* Al₃PAsSb (P3m1, no. 156), neutral vacancy on the arsenic sublattice (V_{As}) (site 1 of 2), 48-atom supercell, referenced to the pure elements: r²SCAN (remark: doubtful) E_f 4.43 eV
* KHO (P2₁/c, no. 14), neutral vacancy on the oxygen sublattice (V_{O}), 24-atom supercell, referenced to the pure elements: r2SCAN+D3(BJ) E_f 4.01 eV
* CsRb3TeSSe4 (Cm): r²SCAN hole effective mass (harmonic mean over directions) 2.345 m0, mixing enthalpy with respect to Cm Rb₄TeSSe₄ and Cm Cs₄TeSSe₄ -0.994 meV per atom
* AuSrBa₄(010) (P2₁/m, no. 11), 12.5 Å thick layer: GGA-PBEsol γ_surf 0.38 J/m²
* Cd₂RaAs₂ (P3̄m1, no. 164): PET-MAD-S 1.6 (machine-learned potential) mean atomic volume 29.1 A^3/atom
* Zn₃CuPt (C2/c, no. 15): r²SCAN shortest nearest-neighbor distance 2.636 angstrom
* Al₂Cu₂Ag(100) (P4/mbm, no. 127), 7.1 Å thick layer: PET-MAD-S 1.6 (machine-learned potential) γ_surf 1.24 J/m²
* ZnYMgCa(110) (F4̄3m, no. 216), 5.2 Å thick layer: GGA-PBEsol calculated band-gap energy 0.00 eV
* ziesite (V₂Cu₂O₇): MACE-MPA-0 (machine-learned potential) (remark: not the ground state) G_Hill 22.60 GPa, VRH-averaged elastic modulus E 56.12 GPa, Poisson's ratio (Hill) 0.242, v_L (polycrystal) 4.312 km s⁻¹, transverse acoustic velocity v_T in polycrystalline form 2.517 km s⁻¹, Debye temperature from elastic constants 341.4 K
* ZrHfO(112̄0) (P3m1, no. 156), 4.8 Å thick layer: HSE (remark: doubtful: it includes the strain energy of another functional's geometry) γ_surf 1.96 J/m²
* InSc₃Y₂N₆ (C2, no. 5), neutral vacancy on the scandium sublattice (V_{Sc}) (site 3 of 3), cell size N_atoms = 36: r2SCAN+D3(BJ)-ATM calculated max. energy gap near E_F 1.581 eV, calculated occupied-unoccupied gap 0.000 eV
* In₂Au₄MgCa(112̄0) (R3̄m, no. 166), 9.5 Å thick layer: HSE (remark: doubtful: it includes the strain energy of another functional's geometry) γ_surf 0.73 J/m²